DFT results

PBEsol + Boltzmann transport with a constant mean free path run on Ru7B3 (P63mc, #186), geometry optimized at the r²SCAN level (remark: the same calculation in r2SCAN missed its lab check) finished: low-field ordinary Hall constant at 295 K for a field applied along the a direction (positive if hole-like) = 1.66 ×10⁻¹⁰ m³/C, low-field ordinary RH (295 K, H ∥ c) = 3.97 ×10⁻¹⁰ m³/C, directional mean of the ordinary Hall coefficient for ωcτ ≪ 1 at 295 K (RH < 0 for electrons) = 2.43 ×10⁻¹⁰ m³/C
ωB97M-V//r²SCAN+rVV10 run on methylated amorphous SiO2 (a model of SiOCH), with 2.8 Si-CH3 and 1.4 OH per nm², triisobutylaluminium adsorbed, 1.45 nm² cell (remark: not checked against measurements; crowded by its periodic images; one patch of a glass that a learned potential made; the slab may have a lower form) finished: adsorption energy for molecular (undissociated) adsorption, negative if favourable = -1.39 eV